Computed values

We ran hybrid DFT (HSE06) on PdAg8 (I4/mmm) and found that its formation energy from the elements is -0.05 eV atom⁻¹. When BaMgZn2Al2 (P-3m1) is calculated with DFT (r2SCAN), the bulk resistivity × MFP, c direction is 20.53 10⁻¹⁶ Ω m². When Si2CGe (Pmn21) (uniaxial strain ∥ [010]: +2.4%) is calculated with DFT (LDA), the volume per atom is 14.3 Å^3/atom. When CaCd2Zn2S5 (R3m) is calculated with DFT (PBEsol), the electron effective mass is 0.16 m_0. We ran DFT (LDA) on Mg8Cu2AlZn (P422) (uniaxial strain ∥ [001]: +0.5%) and found that its density of states N(E) averaged over approximately EF ± 0.4 eV is 0.367 states/eV per atom. We ran hybrid DFT (HSE06) on YCo3B2 (P6/mmm) (at a pressure of 10 GPa) and found that its density of states N(E) averaged over approximately EF ± 0.2 eV is 0.294 states/eV per atom. We ran rev-vdW-DF2 on ZrSn2Se6 (P-3m1) (remark: doubtful: the gap is so narrow that the bands may be inverted) and found that its hole effective mass mh* harmonically averaged over directions is 0.510 m_0. We ran DFT (r2SCAN) on CaSiGeO5 (C2/c) and found that its highest zone-center phonon frequency of the computed cell is 987.9 1/cm and its ΔH_mix relative to CaGe2O5 (C2/c) and CaSi2O5 (C2/c) is -40.61 meV per atom. We ran AK13 on Mg5SSe4 (Immm) (remark: doubtful) and found that its electron effective mass is 0.37 m_0. When TaAuZn2 (Fm-3m) is calculated with MACE-MPA-0 (machine-learned potential), the volume per atom is 15.8 Å^3/atom. We ran hybrid DFT (HSE06) on antifluorite K2O (Fm-3m) and found that its computed electronic band gap is 3.09 eV. When Hf3Co2Cu (P4/mmm) is calculated with DFT (r2SCAN), the volume per atom is 15.8 Å^3/atom. We ran PET-OMAD-S (machine-learned potential) on Zn4SeTe3 (I-42m) (remark: without LO-TO splitting) and found that its highest Γ-point phonon frequency is 202 1/cm. When Lu2ScInN4 (P4/mmm) is calculated with DFT (PBEsol), the volume per atom is 12.6 Å^3/atom. When Rb2GaF5 (P4/mmm) (constrained to the K2GaF5 lattice) is calculated with DFT (r2SCAN), the ⟨dNN⟩ is 2.118 Å and the ⟨d⟩ from the Rb site to its 10 NNs is 2.873 Å. We ran r2SCAN+SOC on YTi3 (P63/mmc) (on the lattice of YZr3) and found that its density of states N(E) averaged over approximately EF ± 0.2 eV is 1.724 states/eV per atom.